Calculated properties

a single Mo adatom on Co(0001) with Ga in a quarter of its top layer; RPBE (remark: the added element's arrangement is assumed); shortest distance to an Co atom at the most stable adsorption site: 2.23 Å; adsorption height at the most stable site, measured from the clean surface's topmost atom: 1.28 Å; Bader charge in the most favourable adsorption site: 0.35 e; magnitude of the adatom's Hirshfeld magnetic moment (spin only) at the lowest-energy site: 0.66 μ_B